gas-phase Ta(CH3)3Cl2 + CF3 abstraction product complex before separation into Ta(CH2)(CH3)2Cl2 and CHF3, multiplicity: doublet by ωB97M-V//ωB97X-D3(BJ) (remark: not checked against measurements) => ΔH(298 K) relative to separated reactants -49.4 kJ/mol
intermediate in the gas-phase ligand-exchange reaction W(CH3)3F3 + Al(CH3)3 → W(CH3)4F2 + Al(CH3)2F, S = 0, new bonds formed and old bonds not yet broken by PBE0-D3(BJ)//ωB97X-D3(BJ) (remark: not checked against measurements) => ΔH(298 K) relative to separated reactants -75.8 kJ/mol
the reactant complex of the gas-phase ligand exchange Cu(iPr-amd) + SiH2I2 → CuI + SiH2IN(C(CH3)(NCH(CH3)2))(CH(CH3)2), singlet; iPr-amd: N,N'-diisopropylacetamidinate by PW6B95-D3(BJ)//ωB97X-D3(BJ) (remark: not checked against measurements) => ΔH(298 K) relative to separated reactants -101.1 kJ/mol
protonolysis intermediate (Nb(OH)3Cl2 + H2O → Nb(OH)4Cl + HCl, gas phase), multiplicity = 1, with the newly formed Nb-O bond, the pre-existing H-O bond and no other reacting bond by PW6B95-D3(BJ)//ωB97X-D3(BJ) (remark: not checked against measurements) => ΔH(298 K) relative to separated reactants -4.0 kJ/mol
intermediate in the gas-phase ligand-exchange reaction TiF4 + TiCl4 → TiClF3 + TiCl3F, S = 0, new bonds formed and old bonds not yet broken by PBE0-D3(BJ)//ωB97X-D3(BJ) (remark: not checked against measurements) => ΔH(298 K) relative to separated reactants -3.7 kJ/mol
entrance-channel complex of the gas-phase Ti(NH2)2I2 + NH3 → Ti(NH2)3I + HI protolysis, spin multiplicity 1 by ωB97M-V//ωB97X-D3(BJ) (remark: not checked against measurements) => ΔH(298 K) relative to separated reactants -66.3 kJ/mol
intermediate in the gas-phase ligand-exchange reaction Pt(CH2CHCH2)2 + AlH3 → PtH(CH2CHCH2) + AlH2(CH2CHCH2), S = 0, new bonds formed and old bonds not yet broken by PW6B95-D3(BJ)//ωB97X-D3(BJ) (remark: not checked against measurements) => ΔH(298 K) relative to separated reactants -129.6 kJ/mol
precursor complex in the gas-phase ligand metathesis of SnHCl3 with BH3 giving SnH2Cl2 and BH2Cl, spin multiplicity 1 by PBE0-D3(BJ)//ωB97X-D3(BJ) (remark: not checked against measurements) => ΔH(298 K) relative to separated reactants -63.0 kJ/mol